Q: What does HSE06 ΔSCF on r2SCAN geometries give for an O atom (neighbours Ga at 1.78 Å (which has 4 O), Zn at 1.94 Å (4 O), Zn at 2.00 Å (3 O); 2.73 Å from the defect) at an O vacancy holding one H (charge +1; as H on metal; the missing O was bonded to 1 In, 1 Ga and 2 Zn; nearest metals Zn at 1.6 Å, In at 2.2 Å, Zn at 2.6 Å, Ga at 3.1 Å and In at 3.4 Å) in a-InGaZnO₄ (cooling rate 270 K/ps) (remark: not checked against measurements; a learned potential made the glass; includes a lasting rearrangement of the glass; without the cell's charged background, about 0.2 eV higher per unit of positive charge)?
A: The core-level O 1s binding-energy shift (relative to its element's mean in the defect-free film) is -0.19 eV.